r2SCAN+rVV10 run on one H2S molecule on freestanding O-doped porous graphene (pore of one missing six-atom ring, 6 substitutional O atoms at the rim), at the TS for diffusion through the layer finished: highest harmonic vibrational frequency of the guest (sheet fixed) = 2869 cm-1, wavenumber of the guest's 2nd highest vibration in the harmonic approximation (sheet immobilised) = 2849 cm-1, harmonic vib. freq. of the guest (3rd highest, fixed host) = 1220 cm-1, guest harmonic frequency ω (4th highest mode, fixed sheet) = 369 cm-1, guest harmonic frequency ω (5th highest mode, fixed sheet) = 299 cm-1, guest harmonic frequency ω (6th highest mode, fixed sheet) = 205 cm-1
r2SCAN on HSE06 geometries run on beta-Si3N4 (P63/m), C on Si's site next to a vacancy of N, charge 0, spin 1/2, on the N site with 3 Si at a mean 1.73 Å, about Cs symmetry, nucleus: N with 1 C at 1.46 Å and 2 Si at 1.76 to 1.78 Å, 1.46 Å from the atom with the most spin, mean of 2 alike (remark: the sign means little, as η is near 1) finished: ¹⁴N nuclear quadrupole coupling constant = -3.54 MHz
PBEsol ΔSCF on r2SCAN+rVV10 geometries run on am-InGaZnO4 with a surface OH concentration of 6.9 per nm², C atom (bonded to O, and to O and Ga of the surface) of intact adsorbed CO, surface concentration Γ = 0.86 nm⁻² (remark: not checked against measurements; one small patch, and a learned potential made the glass; the surface is metastable, as it has a lower form; at best metastable, as a reacted form is lower; a bond of the surface opens; less sure, as electrons probably drifted into a level that the hole pulls down) finished: C 1s XPS chemical shift referenced to the C atom bonded to O in the free CO molecule = -4.14 eV
r2SCAN run on interstitial oxygen near the interface between amorphous Al2O3 and the underlying amorphous InGaZnO4, d = 0.5 Å from interface 1 into a-InGaZnO4, bonding: 1 O (q = +2), 2 Ga + 1 Zn (q = -2), EF = VBM of a-InGaZnO4, reference: molecular O2 (remark: one site in one model; includes a wider rearrangement of the stack; the defect moves or rebonds away from this site; not converged with the cell's size; not checked against measurements) finished: formation energy of the defect with charge q = -2 = 2.14 eV
transition-state theory on r2SCAN+rVV10 run on pristine Ru(0001), reaction C2H5O* → C2H5* + O* at a full inhibitor layer of ethanol (bound by EtOH → C2H5O* + ½ H2; 5.7 per nm²), lateral cell area: 1.57 nm² (remark: this method missed its lab check on layers' densities and losses; the loss may only thin the layer; the product can fall back, so it assumes a further step that takes 1 s; the products may lie far above their lowest places; the reference surface relaxed to a lower form; with estimated vibrations) finished: log10(net TOF / s⁻¹) at 150 °C, without competing reactions = -3.5, log10(net TOF / s⁻¹) at 250 °C, without competing reactions = -2.0, log10(net TOF / s⁻¹) at 350 °C, without competing reactions = -1.8, log10(net TOF / s⁻¹) at 450 °C, without competing reactions = -1.6
HSE06 on r2SCAN geometries run on tungsten-doped R3m InGaZnO4 with a dopant concentration of 3.1×10²¹ cm⁻³ (25% of the indium sites), crystal with separate Ga and Zn layers, neutral dopants in a periodic supercell, undoped r2SCAN lattice parameters, without SOC (remark: not checked against measurements; dopant states pin the Fermi level, so the carrier count is an estimate) finished: computed mean energy of the majority-spin W d level in the gap (above the valence band edge) = 3.16 eV, computed bottom of the majority-spin W d level in the gap (above the valence band edge) = 2.70 eV, computed top of the majority-spin W d level in the gap (above the valence band edge) = 3.35 eV, filling of the majority-spin W d level in the gap = 98 %, share on W of the majority-spin W d level in the gap = 78 %
scalar-relativistic PBE0 run on isolated neutral Be–Cd diatomic system, most stable electronic state found, E = 0 for the dissociated atoms (remark: not checked against measurements) finished: two-body interaction energy at 1.5 Å separation = 6.512 eV, two-body interaction energy at 1.6 Å separation = 4.721 eV, two-body interaction energy at 1.8 Å separation = 2.463 eV, two-body interaction energy at 2 Å separation = 1.152 eV, two-body interaction energy at 2.2 Å separation = 0.464 eV, two-body interaction energy at 2.4 Å separation = 0.118 eV
HSE06 on r2SCAN geometries run on amorphous oxide of In and Zn in the atomic ratio 1:1, O atom (bonded to 3 In and 1 Zn; 3.53 Å from the defect) at an O vacancy (charge 0; the missing O was bonded to 4 In; nearest metals In at 1.7 Å, In at 2.2 Å, In at 2.3 Å, In at 2.6 Å and Zn at 3.1 Å) (remark: such values missed their lab check; a learned potential made the glass; includes a lasting rearrangement of the glass) finished: NQCC C_Q for ¹⁷O = -2.31 MHz
B3LYP-D4/C-PCM with no outer waters run on [CeCl2(OH)(H2O)5] species in an aqueous medium, dodecahedral, doublet finished: highest vibrational wavenumber in the harmonic approximation = 3835 cm-1
r2SCAN+rVV10 run on one Ti atom on free-standing pristine monolayer InSe (remark: not checked against measurements; a trap on the path costs more to leave; the highest hop lies on one face, not in the crossing; assumes that the spin changes freely) finished: energy barrier for passing through the monolayer from the landing site = 0.06 eV
DD-r2SCAN + one-dimensional multiphonon theory with HSE06 coupling run on alpha-quartz silica, Na interstitial defect (Na_i), spin-polarized, total moment 1 μB at charge state 0 and 0 μB at charge state -1, not the lowest-energy structure but a metastable one at charge state -1 (remark: one charge is never the lowest (negative U); one vibration describes it poorly; near or past the s-wave limit, so it only shows fast capture; such values missed their lab check badly, and real capture can be far faster) finished: σn (direct multiphonon, 300 K, q = 0) = 8e-13 cm²
r2SCAN run on bixbyite indium oxide (Ia-3), H-Zn pair (H_i–Zn_In), charge 0, C1 symmetry, atom: the defect's H, with 1 O as neighbours finished: largest eigenvalue of the on-site force-constant matrix (all other atoms held fixed) = 28.5 eV/Å², on-site force constant along the intermediate principal axis (all other atoms fixed) = 4.63 eV/Å², minimum principal value of the onsite force-constant tensor Φii (all other atoms clamped) = 3.46 eV/Å², EZP(H) − EZP(D) in the harmonic approximation = 86 meV
HSE06 run on Si dangling bond (backed by three N) near the interface of SiO2 on Si3N4, d_int = 6.8 Å (in a-Si3N4, from interface #1) (remark: one site in one model; a metastable level; a nearby site is lower; a lower state of another sort isn't counted; this method missed its lab check) finished: unrelaxed trap level (0 → -1, initial-state geometry) above the valence band top of amorphous Si3N4 = 4.27 eV, E_relax after vertical transition (0 → -1) = 1.01 eV, unrelaxed trap level (-1 → 0, initial-state geometry) above the valence band top of amorphous Si3N4 = 2.08 eV, E_relax after vertical transition (-1 → 0) = 1.17 eV, offset ΔQ of the potential energy minima in the configuration coordinate diagram, 0/-1 = 2.2 amu^½ Å
r2SCAN+rVV10 run on otherwise hydrogen-terminated Si(111) surface, reaction SiH2Cl2(g) → SiH2Cl* + Cl* (dissociative adsorption) at two neighbouring top atoms (bare Si and bare Si), 1.15 nm² slab cell finished: zero-point correction to Ea from the adsorbed state = -0.01 eV, ΔZPE of the transition state relative to the separated reactants = 0.00 eV, ΔZPE_ads before reaction = 0.01 eV, ΔE_ZPE of the product state, referenced to the separated reactants = 0.02 eV
B2GP-PLYP-D3(BJ)//ωB97X-D3(BJ) run on neutral loss of OH on electron ionization of gaseous WCl3(OH) (products: WCl3⁺ + OH + 2 e⁻) (remark: not checked against measurements; a ground state's spin is unsure) finished: thermodynamic energy threshold E_thr at 0 K = 12.36 eV
r2SCAN with HSE06 band edges run on α-Al2O3 (R-3c), interstitial Cl (remark: a lower state may be missing; the guest may have taken a host atom's site; the host's gap may be too narrow; the carriers probably lie mostly on the host's atoms) finished: transition level (+1/-1) above Ev = 3.85 eV, transition level (+1/-1) below Ec = 4.26 eV
r2SCAN run on wurtzite zinc oxide (P6_3mc), Nb-for-Zn substitution (Nb_Zn), q = +3 (remark: such values missed their lab check) finished: initial-state O 1s ΔBE referenced to the defect-free host (1 atom, distance to defect center 1.9 Å, algebraic minimum over 2 nonequivalent sites at that distance) = 2.19 eV, mean O 1s BE shift vs. defect-free bulk in the initial-state approximation (3 atoms 1.9 Å from the defect centre, higher-valued of 2 groups at this distance) = 2.27 eV, initial-state O 1s core-level shift ΔEB with respect to the perfect crystal for the atom at 2.2 Å from the defect centre = 1.52 eV
transition-state theory on optB88-vdW//r2SCAN+rVV10 run on pristine Cu(111), reaction RuO4 → RuO3* + O* at a full inhibitor layer of pyridine (bound by pyridine → C5H4N* + ½ H2; 4.7 per nm²), less one molecule per cell,, lateral cell area 1.48 nm², under 10 Pa of gas (remark: not checked against measurements; with estimated vibrations) finished: Arrhenius parameter Ea for the rate constant from the adsorbed state at 250 °C = 0.56 eV, log10 of the first-order rate constant for reaction of the adsorbed species, in s⁻¹, at 250 °C = 7.8, log10 of the reverse rate constant in s⁻¹ at 250 °C = 10.9, log10 of the forward turnover frequency in s⁻¹ at 250 °C, neglecting the reverse reaction = 4.3
TASK on r2SCAN geometries run on cubic SiC (3C, F-43m) doped with 4.5×10²⁰ cm⁻³ B (0.926% of the Si sites), neutral dopants in a periodic supercell, undoped r2SCAN lattice parameters, without SOC (remark: the same calculation in HSE06 missed its lab check) finished: optical effective mass of holes m*_opt = 0.672 m₀, unscreened plasma frequency = 0.959 eV
optB88-vdW//r2SCAN+rVV10 run on amorphous HfO2 film surface with an areal OH density of 6.7/nm², reaction O-H* + Hf(NEtMe)4 → O-Hf(NEtMe)3* + HNEtMe (Hf(NEtMe)4 = tetrakis(ethylmethylamido)hafnium) at a full inhibitor layer of butanethiol (bound by BuSH + OH* → C4H9S* + H2O; 3.3 per nm²), lateral cell area: 1.19 nm² (remark: not checked against measurements; a surface atom is drawn up, over an unknown barrier; one patch of a glass that a learned potential made; the separated products may be too high) finished: reaction energy from the separated reactants to the separated products = -0.57 eV
r2SCAN run on amorphous In-Ga oxide (In:Ga = 1:2), Ga atom (neighbours O at 1.83, 1.85, 1.94 and 2.15 Å; H at 1.67 Å; nearest metal Ga at 2.90 Å; 1.64 Å from the defect) at an O vacancy holding two H (charge 0; as two H on metals; the missing O was bonded to 4 Ga; nearest metals Ga at 1.6 Å, Ga at 2.1 Å, Ga at 2.3 Å, Ga at 2.3 Å and Ga at 3.2 Å) (remark: such values missed their lab check; a learned potential made the glass) finished: ⁷¹Ga quadrupole coupling constant (C_Q) = -23.6 MHz, electric field gradient asymmetry parameter = 0.35
HSE06 run on L21 Ni2VAl (remark: not checked against measurements; the lattice has imaginary phonons at 295 K in one or more functionals; this method has a lower state, which isn't used) finished: ρ₀ × λ, isotropic constant electron mean free path = 11.6 ×10⁻¹⁶ Ω m²
PBEsol run on asymmetric 24.7° tilt grain boundary about [110], (-6 6 5)/(-7 7 1) in bcc Mo (remark: not checked against measurements) finished: EGB = 2.03 J/m²
DD-PBE0 run on N on O's site in amorphous In-Zn oxide (In:Zn = 5:1), at an O site originally bonded to Zn at 1.90 Å, In at 2.09 Å, In at 2.22 Å (remark: a learned potential made the glass; not checked against measurements, and a related check on crystals missed; one site in one model) finished: energy change on filling the oxygen vacancy from ½N2 (charge 0 before and -1 after, Fermi level at the conduction band edge, negative if favourable) = 0.16 eV, energy change on filling the oxygen vacancy from ½N2 (charge +2 before and -1 after, Fermi level at the conduction band edge, negative if favourable) = 2.60 eV